First-principles data

1. (120)-oriented GaNa3B4O9 surface [P2_1/m], O termination above O, Na and B, from the bulk band edges: r²SCAN electron affinity χ 1.80 eV
2. (130)-oriented Nb2MgS4 surface [Pnnm], S termination above S and 2 Nb, from the bulk band edges: HSE06 electron affinity χ 3.91 eV
3. KAl2(PO4)2(OH)·4H2O [Pba2], (100) surface, ending in H over O, from the bulk band edges: r²SCAN+rVV10 electron affinity χ 1.11 eV
4. (101)-oriented GeF2 surface [P2_12_12_1], Ge termination above F, from the bulk band edges: r²SCAN+rVV10 electron affinity χ 2.39 eV
5. MnSc2Se4 [Fd-3m], (111) surface, ending in half a plane of Sc over Mn, from the bulk band edges: HSE06 electron affinity χ 3.66 eV
6. (10-12)-oriented NiAs2O6 surface [P-31m], O termination above As, from the bulk band edges: r²SCAN+U electron affinity χ 4.84 eV
7. C8HN4O2Rb [P21/c], (100) surface, ending in OH over RbCN2, from the bulk band edges: r²SCAN+rVV10 electron affinity χ 3.97 eV
8. (010)-oriented CrCoY2O6 surface [P2_1/c], 2 O termination above Y, from the bulk band edges: HSE06 electron affinity χ 3.22 eV
9. (001)-oriented monoclinic W2ErKO8 surface, O termination above O, O and O, from the bulk band edges: HSE06 (remark: 4f levels left out) electron affinity χ 3.49 eV
10. (100)-oriented ST12 Ge surface, Ge termination above Ge, Ge and Ge, from the bulk band edges: HSE06 electron affinity χ 3.96 eV; vs experimental value: Ge (diamond, Fd-3m): electron affinity 4 eV (300 K)
11. CoNbO4 [C2/m], (001) surface, ending in 2 O over Co, from the bulk band edges: r²SCAN+U electron affinity χ 5.18 eV
12. (230)-oriented wurtz-stannite HgCu2SiSe4 surface, half a layer of Cu4Hg2Si2Se6 termination above Se, from the bulk band edges: r²SCAN electron affinity χ 4.70 eV
13. (010)-oriented VB2O4 surface [C2/c], VO2 termination above 2 B, from the bulk band edges: HSE06 electron affinity χ 0.37 eV
14. (100)-oriented Sc2Se2O10Te surface [P2_1/c], half a layer of O termination above half a layer of O and Te, from the bulk band edges: r²SCAN electron affinity χ 3.17 eV
15. (010)-oriented NbCrO4 surface [C2/m], NbCrO4 termination above NbCrO4, from the bulk band edges: r²SCAN+U electron affinity χ 3.47 eV
16. (010)-oriented VSiO3 surface [C2/c], VO2 termination above VSi2O2, from the bulk band edges: HSE06 electron affinity χ 1.20 eV